Q: What does ωB97M-V//ωB97X-D3(BJ) give for e + GaFCl2 → F + GaCl2+ + 2e (dissociative ionization, gas phase) (remark: not checked against measurements)?
A: The thermochemical reaction threshold ΔE(0 K) is 13.27 eV.

Q: What does PBE0-D3(BJ)//ωB97X-D3(BJ) give for the gas-phase DEA reaction MoH2Cl4 + e⁻ → MoH2Cl3 + Cl⁻ (remark: not checked against measurements; the neutral has a lower form)?
A: The thermochemical reaction threshold ΔE(0 K) is -1.60 eV.

Q: What does ωB97M-V//ωB97X-D3(BJ) give for e + TiH2 → H + TiH+ + 2e (dissociative ionization, gas phase) (remark: not checked against measurements)?
A: The thermochemical reaction threshold ΔE(0 K) is 9.25 eV.

Q: What does CCSD(T)//ωB97X-D3(BJ) give for the gas-phase DEA reaction AsClBr2 + e⁻ → AsClBr + Br⁻ (remark: not checked against measurements)?
A: The thermochemical reaction threshold ΔE(0 K) is -0.76 eV.

Q: What does B2GP-PLYP-D3(BJ)//ωB97X-D3(BJ) give for the gas-phase dissociative ionization e⁻ + Mo(OMe)3 → Mo(OMe)2 + OCH3⁺ (rearranged) + 2 e⁻ (remark: not checked against measurements; a ground state's spin is unsure)?
A: The thermochemical reaction threshold ΔE(0 K) is 11.13 eV.

Q: What does PBE0-D3(BJ)//ωB97X-D3(BJ) give for the gas-phase ion-pair formation e⁻ + isoprene → CH3C(CH2)CHCH⁺ (rearranged) + H⁻ + e⁻ (parent molecule: 2-methyl-1,3-butadiene) (remark: not checked against measurements)?
A: The thermochemical reaction threshold ΔE(0 K) is 10.84 eV.

Task: estimate the B2GP-PLYP-D3(BJ)//ωB97X-D3(BJ) result for e + HfI4 → I + HfI3+ + 2e (dissociative ionization, gas phase) (remark: not checked against measurements).
Answer: thermochemical reaction threshold ΔE(0 K) 11.06 eV

Task: estimate the r2SCAN-D4//ωB97X-D3(BJ) result for the gas-phase dissociative ionization e⁻ + SiMe3(dmae) → SiMe2(dmae) + CH3⁺ + 2 e⁻ (dmae: 2-dimethylaminoethoxo) (remark: not checked against measurements).
Answer: thermochemical reaction threshold ΔE(0 K) 13.75 eV

Task: estimate the r2SCAN-D4//ωB97X-D3(BJ) result for the gas-phase ion-pair formation e⁻ + Hthd → (CH3)3CC(O)CHC(OH)C(CH2)(CH3)2⁺ (rearranged) + H⁻ + e⁻ (parent molecule: 2,2,6,6-tetramethyl-3,5-heptanedione (enol)) (remark: not checked against measurements).
Answer: thermochemical reaction threshold ΔE(0 K) 8.79 eV

Task: estimate the ωB97M-V//ωB97X-D3(BJ) result for the electron-impact fragmentation of Mo(CO)4(PF3) gas into the anion Mo(CO)3(PF3)⁻ and the cation CO⁺ (remark: not checked against measurements).
Answer: thermochemical reaction threshold ΔE(0 K) 14.03 eV

Q: What does r2SCAN-D4//ωB97X-D3(BJ) give for the gas-phase electron-impact dissociative ionization Mo(C6H6) + e⁻ → Mo⁺ + C6H6 + 2e⁻ (remark: not checked against measurements)?
A: The thermochemical reaction threshold ΔE(0 K) is 8.17 eV.

Task: estimate the ωB97M-V//ωB97X-D3(BJ) result for the gas-phase dissociative ionization e⁻ + GeMe2(OMe) → GeMe2 + OCH3⁺ (rearranged) + 2 e⁻ (remark: not checked against measurements; a structure keeps a stray imaginary mode).
Answer: thermochemical reaction threshold ΔE(0 K) 9.74 eV

Task: estimate the ωB97M-V//ωB97X-D3(BJ) result for the gas-phase ion-pair formation e⁻ + In(O)Me → InO⁻ + CH3⁺ + e⁻ (remark: not checked against measurements).
Answer: thermochemical reaction threshold ΔE(0 K) 9.79 eV

Q: What does PBE0-D3(BJ)//ωB97X-D3(BJ) give for the gas-phase dissociative ionization e⁻ + ZnEt(CF3) → Zn(CF3)⁺ + C2H5 + 2 e⁻ (remark: not checked against measurements)?
A: The thermochemical reaction threshold ΔE(0 K) is 10.92 eV.

Q: What does B2GP-PLYP-D3(BJ)//ωB97X-D3(BJ) give for the gas-phase dissociative ionization e⁻ + IrI4 → IrI3 + I⁺ + 2 e⁻ (remark: not checked against measurements; includes a large, rough spin-orbit shift; a ground state's spin is unsure)?
A: The thermochemical reaction threshold ΔE(0 K) is 12.39 eV.

Task: estimate the r2SCAN-D4//ωB97X-D3(BJ) result for the gas-phase ion-pair formation e⁻ + AlCl2(OSiMe3) → AlCl2⁻ + OSiMe3⁺ (rearranged) + e⁻ (remark: not checked against measurements).
Answer: thermochemical reaction threshold ΔE(0 K) 9.49 eV

Q: What does B2GP-PLYP-D3(BJ)//ωB97X-D3(BJ) give for the gas-phase dissociative ionization e⁻ + Sb(SiH3) → Sb + SiH3⁺ + 2 e⁻ (remark: not checked against measurements)?
A: The thermochemical reaction threshold ΔE(0 K) is 10.20 eV.

Q: What does ωB97M-V//ωB97X-D3(BJ) give for the gas-phase ion-pair formation e⁻ + SiH3(NHtBu) → SiH2(NHtBu)⁺ + H⁻ + e⁻ (remark: not checked against measurements)?
A: The thermochemical reaction threshold ΔE(0 K) is 9.19 eV.

Task: estimate the PBE0-D3(BJ)//ωB97X-D3(BJ) result for the gas-phase dissociative electron attachment e⁻ + Ti(OEt) → Ti + OEt⁻ (remark: not checked against measurements; a ground state's spin is unsure).
Answer: thermochemical reaction threshold ΔE(0 K) 2.64 eV

Task: estimate the r2SCAN-D4//ωB97X-D3(BJ) result for the gas-phase dissociative ionization e⁻ + InMe(NH2) → In(NH2)⁺ + CH3 + 2 e⁻ (remark: not checked against measurements).
Answer: thermochemical reaction threshold ΔE(0 K) 8.61 eV

Q: What does r2SCAN-D4//ωB97X-D3(BJ) give for the gas-phase dissociative electron attachment e⁻ + TiF(NMe2) → Ti(NMe2) + F⁻ (remark: not checked against measurements; a ground state's spin is unsure)?
A: The thermochemical reaction threshold ΔE(0 K) is 3.29 eV.

Task: estimate the B2GP-PLYP-D3(BJ)//ωB97X-D3(BJ) result for the gas-phase dissociative ionization e⁻ + CFBr3 → CBr3⁺ + F + 2 e⁻ (remark: this method's mean absolute error is over its lab check's limit).
Answer: thermochemical reaction threshold ΔE(0 K) 12.06 eV

Q: What does r2SCAN-D4//ωB97X-D3(BJ) give for the electron-impact fragmentation of CClBrI2 gas into the cation CClBrI⁺ and the atomic anion I⁻ (remark: not checked against measurements)?
A: The thermochemical reaction threshold ΔE(0 K) is 6.11 eV.

Task: estimate the CCSD(T)//ωB97X-D3(BJ) result for the gas-phase dissociative electron attachment e⁻ + SbCl2(NHMe) → SbCl2⁻ + NHMe (remark: not checked against measurements; a ground state's spin is unsure).
Answer: thermochemical reaction threshold ΔE(0 K) 0.81 eV

Q: What does B2GP-PLYP-D3(BJ)//ωB97X-D3(BJ) give for the gas-phase ion-pair formation e⁻ + BCl3(py) → BCl2(py)⁺ + Cl⁻ + e⁻ (py: pyridine) (remark: not checked against measurements)?
A: The thermochemical reaction threshold ΔE(0 K) is 6.14 eV.

Q: What does ωB97M-V//ωB97X-D3(BJ) give for the gas-phase dissociative electron attachment e⁻ + GeH(NH2) → Ge(NH2) + H⁻ (remark: not checked against measurements)?
A: The thermochemical reaction threshold ΔE(0 K) is 2.16 eV.

Task: estimate the ωB97M-V//ωB97X-D3(BJ) result for the electron-impact fragmentation of RuH2Cl gas into the cation RuHCl⁺ and the atomic anion H⁻ (remark: not checked against measurements; a species has a lower, rearranged form).
Answer: thermochemical reaction threshold ΔE(0 K) 10.28 eV

Q: What does B2GP-PLYP-D3(BJ)//ωB97X-D3(BJ) give for the gas-phase dissociative ionization e⁻ + ZnMe(NEtMe) → ZnMe + NEtMe⁺ (rearranged) + 2 e⁻ (remark: not checked against measurements)?
A: The thermochemical reaction threshold ΔE(0 K) is 8.19 eV.

Q: What does B2GP-PLYP-D3(BJ)//ωB97X-D3(BJ) give for the gas-phase dissociative ionization e⁻ + Ta(allyl)Cl4 → Ta(allyl)Cl3 + Cl⁺ + 2 e⁻ (remark: not checked against measurements)?
A: The thermochemical reaction threshold ΔE(0 K) is 16.31 eV.

Q: What does ωB97M-V//ωB97X-D3(BJ) give for the gas-phase dissociative electron attachment e⁻ + SiMe2Cl2 → SiMe2Cl⁻ + Cl (remark: not checked against measurements)?
A: The thermochemical reaction threshold ΔE(0 K) is 3.43 eV.

Task: estimate the ωB97M-V//ωB97X-D3(BJ) result for the gas-phase dissociative ionization e⁻ + Sn(NEtMe)2 → Sn(NEtMe)⁺ + NEtMe + 2 e⁻ (remark: not checked against measurements).
Answer: thermochemical reaction threshold ΔE(0 K) 8.63 eV

Task: estimate the B2GP-PLYP-D3(BJ)//ωB97X-D3(BJ) result for the gas-phase dissociative ionization e⁻ + TiF4(SMe2) → TiF4 + Me2S⁺ + 2 e⁻ (remark: not checked against measurements).
Answer: thermochemical reaction threshold ΔE(0 K) 9.11 eV